Computed values

Q: What does optB86b-vdW give for PtCuAl4 (R-3m)?
A: The near-Fermi-level density of states (DOS, window half-width ≈ 0.2 eV) is 0.348 states/eV per atom.

Task: estimate the hybrid DFT (HSE06) result for RuPdNi2 (P4/mmm) (remark: doubtful: a missing or small moment may come from starting with too little spin, or none).
Answer: near-Fermi-level density of states (DOS, window half-width ≈ 0.2 eV) 0.907 states/eV per atom, mean Fermi velocity ⟨vF⟩ 4.289 10⁵ m/s, G_VRH 92.05 GPa, isotropic Young's modulus in the Voigt–Reuss–Hill (VRH) scheme 244.1 GPa, elastic tensor component C11 328.4 GPa and elastic tensor component C12 173.2 GPa

Q: What does DFT (LDA) give for W2N (P63/mmc)?
A: The near-Fermi-level density of states (DOS, window half-width ≈ 0.2 eV) is 0.627 states/eV per atom.

Task: estimate the hybrid DFT (HSE06) result for BaSrAg4Ge2Si2 (Amm2) (biaxial ε∥ = +4.5%, (001) plane).
Answer: near-Fermi-level density of states (DOS, window half-width ≈ 0.2 eV) 0.323 states/eV per atom and average in-plane stress (tensile positive) 3.920 GPa